TASK run on O_i near the a-Al₂O₃/a-SiO₂ interface, on the a-Al₂O₃ side, 2.0 Å from interface 1, bonds to Al: 3 at charge +2, 4 at charge -2 (remark: one site in one model; includes a wider rearrangement of the stack; the defect moves or rebonds away from this site; not converged with the cell's size; the same calculation in HSE06 missed its lab check) finished: U_eff (q = +1) = 2.03 eV, U_eff (q = 0) = -0.06 eV
HSE run on corundum (Al₂O₃), Zr-Cl pair (Zr_{Al}–Cl_{O}), charge +1, spin 1/2, about C1 symmetry, nucleus: Cl with 3 Al at 2.13 to 2.27 Å and 1 Zr at 2.39 Å, part of the defect, 2.39 Å from the atom with the most spin (remark: the isotropic part lacks core polarization; in a test radical the isotropic part was over 25% off the all-electron value) finished: smallest-magnitude principal value of the ³⁵Cl hyperfine tensor = 0.92 MHz, ³⁵Cl principal hyperfine coupling constant of intermediate magnitude = -1.61 MHz, ³⁵Cl principal hyperfine coupling constant of largest magnitude = -3.76 MHz